Calculated properties

## URh5Al2 (I4/mmm)
DFT-PBEsol results
remark: without LO-TO splitting
highest Γ-point phonon frequency: 359 1/cm